Calculated properties

At the PBE level, La₃Bi in Pm3̄m, no. 221 shows a magnetic moment of 0.00 μB per atom.

At the r2SCAN+rVV10 level, BaLuPt in P4/nmm, no. 129 shows a magnetic moment of 0.00 μB per atom.

At the r2SCAN level, FeTiTe in F4̄3m, no. 216 shows a magnetic moment of 0.00 μB per atom.

According to r2SCAN+rVV10, Y₃Th₅Ru₈ in Pm3̄m, no. 221 has a magnetic moment of 0.00 μB per atom.